DFT (PBEsol) run on HgGeSe (space group Pmn21), (110) surface, 9.9 Å film finished: ionization potential = 4.69 eV
r2SCAN+D3(BJ) run on PdPtSe₄ (space group No. 12) finished: density = 7.676 g/cm³, mean distance to the nearest neighbour = 2.505 Å, lattice constant a = 11.56 Å, lattice constant b = 3.685 Å, lattice constant c = 6.382 Å, β of the conventional cell = 100.7 °
LAK run on AgScSe₂ (space group No. 164), (101̄0) face, 16.7 Å thick layer finished: electron affinity = 4.41 eV
r2SCAN meta-GGA run on sulvanite-type Cu₃Te₄V (space group No. 215), W on the vanadium site, substitution level 1/4 finished: calculated widest gap near the Fermi level = 0.513 eV, calculated gap between filled and empty levels = 0.000 eV
DFT (PBEsol) run on GeSn (space group No. 4), neutral Ge vacancy defect (site 1 of 3), 24-atom simulation cell, Sn-rich chemical potentials finished: formation energy = 1.43 eV
r2SCAN meta-GGA run on Cu2SiTe3 (space group Imm2), (100) surface, 4.2 Å film finished: surface energy = 0.30 J/m2
PET-OMAD-S (machine-learned potential) run on Au₅CaLa₄ (space group No. 123) finished: shear modulus (Hill average) = 14.94 GPa, Young's modulus (Hill average) = 41.63 GPa, elastic constant C11 = 79.28 GPa, elastic constant C12 = 56.41 GPa, elastic constant C13 = 56.06 GPa, elastic constant C33 = 88.37 GPa
r2SCAN meta-GGA run on IrNiSr (space group No. 74), Co on the Ir site, substitution level 1/12 finished: density of states within about 0.4 eV of the Fermi level = 0.691 states/eV per atom, spin polarisation near the Fermi level = -23.70 %, net spin moment of the cell = 5.618 μB, largest spin moment on one atom = 1.890 μB
PBEsol+DMFT run on Cs₂F₄V (space group No. 139), Cl on the F site (next to 1 V), substitution level 1/20 (remark: not the ground state) finished: largest lasting moment of a d shell in the paramagnet = 2.965 μB, largest instantaneous moment of a d shell = 3.002 μB
DFT (PBEsol) run on SrMg2Ag (space group Cmcm), (001) surface, 8.4 Å film finished: surface energy = 0.80 J/m2
r2SCAN meta-GGA run on Al₃AuIr₂Zr₃ (space group No. 189), (101̄0) face, 18.9 Å thick layer finished: surface energy = 2.20 J/m2
PET-OMat-S (machine-learned potential) run on Co₃Ni₆Rh₃Zr₄ (space group No. 69) finished: volume = 13.7 Å³/atom
HSE06 hybrid DFT run on AuCuSi₂Y (space group No. 119), (1 0 0) face, 12.1 Å thick layer finished: calculated band gap = 0.00 eV
r2SCAN+rVV10 run on Ba₃NiO₄ (space group No. 167), Ge on the Ni site, substitution level 1/4 finished: calculated widest gap near the Fermi level = 1.273 eV, calculated gap between filled and empty levels = 1.273 eV
HSE06 hybrid DFT run on ScAuIn (space group P-62m) (remark: doubtful: it includes the strain energy of another functional's geometry) finished: formation energy = -0.74 eV/atom
HSE06 hybrid DFT run on Ca₂GePt₂ (space group No. 43), neutral Ge vacancy defect, 30-atom supercell, elemental reference states (remark: doubtful: it includes the strain energy of another functional's geometry) finished: formation energy = 2.38 eV
HSE06 hybrid DFT run on In4Al3As7 (space group Imm2) finished: calculated widest gap near the Fermi level = 1.059 eV, calculated gap between filled and empty levels = 1.059 eV
PET-OMAD-S (machine-learned potential) run on AuPd₂ (space group No. 139), neutral interstitial B, 27-atom simulation cell, Pd-rich chemical potentials finished: formation energy = -1.03 eV
r2SCAN meta-GGA run on C₄HfSiTi₂ (space group No. 156), (112̄0) face, 8.4 Å thick layer finished: ionization potential = 3.92 eV
vdW-DF2 run on AgAs₄Ba₂Cu₃ (space group No. 115), neutral As on the Cu site (5-fold site), 30-site supercell finished: density of states within about 0.4 eV of the Fermi level = 0.341 states/eV per atom
PET-OMAD-S (machine-learned potential) run on In3N2As (space group Cm), neutral In vacancy (site 6 of 6), 36-atom cell, from the pure elements finished: formation energy = 1.36 eV
DFT (PBEsol) run on As₂LaNi (space group No. 129), (1 0 0) face, 5.9 Å thick layer finished: work function = 3.72 eV
DFT-LDA run on Pt finished: density of states within about 0.2 eV of the Fermi level = 1.835 states/eV per atom, mean Fermi velocity = 4.224 10⁵ m/s
r2SCAN meta-GGA run on C₄MoSiW₂ (space group No. 156), neutral C vacancy defect (next to 1 Mo and 3 Si), 32-atom supercell, elemental reference states finished: formation energy = 2.04 eV